Computed values

LDA gives Ce1 Cu2 Si2 (space group I4/mmm) a density of states within about 0.2 eV of the Fermi energy of 1.281 states/eV per atom.

WC predicts that Fe7 Pt1 (space group Cmmm) (under biaxial strain of +2% in the (010) plane) has a density of states within about 0.2 eV of the Fermi energy of 0.949 states/eV per atom, a spin polarisation of the electronic states near the Fermi level of 0.46 % and a largest local spin magnetic moment μ_spin of 2.715 μ_B.